At the PET-MAD (a learned potential) level, the +8.3%-strained Re/Pd/Pt(111) surface (one Re layer) with adsorbed oxygen shows an adsorption energy of atomic oxygen at 1/4 monolayer coverage of -7.11 eV, a differential O adsorption energy from 1/4 to 1/2 ML of -4.75 eV, an energy of adsorption of additional oxygen from 1/2 up to 1 monolayer coverage of -3.59 eV and a vertical vibrational frequency of oxygen at a coverage of 1/4 monolayer of 502 cm-1.